Simulation summary

crystal, space group, system, functional, result
AlCHf2, "R-3m, No. 166", -, PBEsol, lowest optical phonon frequency at Γ (imaginary shown as negative) 135.2 cm-1
Co2GeNi2Ti, "P4mm, No. 99", -, PBEsol, lowest optical phonon frequency at Γ (imaginary shown as negative) 79.54 cm-1
Ag2HgSnS4, I-42m, -0.5% uniaxial strain along [001], r²SCAN, lowest optical phonon frequency at Γ (imaginary shown as negative) 23.09 cm-1
CuNiTe, "F-43m, No. 216", -1% isotropic strain within the (001) plane, LDA, lowest optical phonon frequency at Γ (imaginary shown as negative) 121.1 cm-1
L21 Co2GaTa, -, -1.2% isotropic strain within the (001) plane, HSE06, lowest optical phonon frequency at Γ (imaginary shown as negative) 174.5 cm-1
AgCdIrH6, F-43m, -, HSE06, lowest optical phonon frequency at Γ (imaginary shown as negative) -332.9 cm-1
GeO8Sn3, "P-4m2, No. 115", -, r²SCAN, lowest optical phonon frequency at Γ (imaginary shown as negative) 53.90 cm-1; one-third of the trace of the high-frequency dielectric tensor 3.801; orientationally averaged refractive index in the long-wavelength limit 1.950; extraordinary minus ordinary refractive index 0.021
Hg3STe3Zn, "R3m, No. 160", -1.2% isotropic strain within the (11-20) plane, PBEsol, lowest optical phonon frequency at Γ (imaginary shown as negative) 13.09 cm-1